Computed values

We ran HSE06 on a (10-10)-oriented Mn2ZnO6 surface in P-31m (12.4 Å thick) and found that its net magnetic moment μ is 0.44 Bohr magnetons per atom.

When a (100)-oriented Co8Al surface in I4/mmm (11.1 Å thick) is calculated with HSE06, the net magnetic moment μ is 1.63 Bohr magnetons per atom.

When MnFe3Te4 in P-43m is calculated with AM05 (remark: not the ground state), the net magnetic moment μ is 0.83 Bohr magnetons per atom.

We ran PBEsol on Mn2IrRh2PtGa2 in P-4m2 and found that its net magnetic moment μ is 1.11 Bohr magnetons per atom.

We ran SCAN+rVV10 on a two-dimensional (2D) nanosheet of VSe2 (vanadium diselenide) in P-6m2 (2-layer slab) and found that its net magnetic moment μ is 0.33 Bohr magnetons per atom.

We ran PBEsol on a (10-10)-oriented NbCrSi surface in P-62m (17.1 Å thick) and found that its net magnetic moment μ is 0.14 Bohr magnetons per atom.

We ran PBEsol on a (001) film of MgRuO4 (about 10 Å thick (on the ordered crystal's own axes), with S for the outermost O) and found that its net magnetic moment μ is 0.10 Bohr magnetons per atom.

We ran HSE06 on a (001)-oriented Fe2PdNi6 surface in C2/m (14.3 Å thick) and found that its net magnetic moment μ is 1.29 Bohr magnetons per atom.

We ran HSE06 on a (100)-oriented WV2IrO8 surface in Imm2 (9.8 Å thick) and found that its net magnetic moment μ is 0.19 Bohr magnetons per atom.

When Ti7Fe4Co2 in C2/m is calculated with r2SCAN (remark: doubtful), the net magnetic moment μ is 0.48 Bohr magnetons per atom.

We ran TASK on a two-dimensional (2D) nanosheet of TaFeTe2 in P3m1 (1 ML) and found that its net magnetic moment μ is 0.25 Bohr magnetons per atom.

We ran PBEsol on a (010)-oriented RuCoCu2Al5 surface in Imm2 (12.3 Å thick) and found that its net magnetic moment μ is 0.00 Bohr magnetons per atom.